Simulation summary

crystal; symmetry; theory; remark; mean atomic volume [Å3/atom]
AuAlSe2; I-42d, No. 122; HSE06; -; 24.2
NbMnSe5; P21/m; rVV10; not the ground state; 22.5
MgZnSe2; Pmn21, No. 31; PET-MAD-S 1.6 (machine-learned potential); -; 24.5
Mg3HgZn3O7; R3m, No. 160; SevenNet-0 (machine-learned potential); -; 13.1